We ran PET-OMat-S (machine-learned potential) on SrAg2SiS4 in I222 and found that its wavenumber of the lowest-lying optical phonon at the Brillouin zone centre (negative if imaginary) is 47.20 cm-1.
When Mg2ScAu in P4mm is calculated with PET-OMat-S (machine-learned potential), the elastic stiffness constant C44 is 42.39 GPa, the ν_VRH is 0.283, the longitudinal wave velocity of the polycrystalline aggregate is 4.043 km/s, the speed of sound (shear waves, polycrystal) is 2.223 km/s and the elastic Debye temperature θ_D is 268.1 K.
When Sr3Lu2O5Te in P4/mmm is calculated with hybrid DFT (HSE06), the energy at which optical absorption first reaches 10 per micrometre is 4.307 eV, the reflectivity at 589 nm is 12.97 %, the real part of the complex refractive index at 589 nm is 2.126, the k (589 nm) is 0.000, the real part of the complex refractive index at 193 nm is 2.176 and the k (193 nm) is 1.182.
We ran PET-MAD-S 1.6 (machine-learned potential) on ScCuGa2 in R-3m and found that its formation energy from the elements is -0.46 eV/atom.
When CuTlO2 in R-3m is calculated with DFT (LDA) (remark: without LO-TO splitting), the highest optical phonon frequency at Γ is 648 cm-1.
When V2Fe3Al in P4/mmm is calculated with AM05, the density of electronic states g(E) within roughly 0.2 eV on either side of the Fermi level is 0.883 states/eV per atom, the degree of spin polarisation around E_F is 53.54 % and the largest local magnetic moment (spin contribution) is 0.922 μ_B.
When MgV2O6 in C2/m (+1.6% equibiaxial strain in (001)) is calculated with DFT-PBEsol, the long-wavelength index of refraction (isotropic average) is 2.013.
When Mg3ZnS2Te2 in C2 is calculated with MACE-MPA-0 (machine-learned potential), the G_Hill is 17.19 GPa, the polycrystalline Young's modulus (Hill) is 45.72 GPa, the largest normal-mode wavenumber at the simulation cell's Brillouin-zone center is 301.6 cm-1, the enthalpy of mixing ΔH_mix from the I-42d end members Mg2STe and Zn2STe is 6.842 meV atom⁻¹, the ν_VRH is 0.330 and the longitudinal wave velocity of the polycrystalline aggregate is 4.427 km/s.